DFT results

1. francium rubidium scandium chloride Fr$_{2}$RbScCl$_{6}$ (space group No. 225): r2SCAN+rVV10 E_above_hull 6 meV atom⁻¹, ρ$_{calc}$ 3.87 g/cm^3, ΔH$_{f}$ (incl. SOC) -2.445 eV per atom
2. YMgSn$_{2}$ intermetallic (space group No. 121): r2SCAN C$_{11}$ 115 GPa, C$_{12}$ 37.6 GPa, C$_{13}$ 39.1 GPa, C$_{33}$ 106 GPa, C$_{44}$ 51.9 GPa, C$_{66}$ 35.4 GPa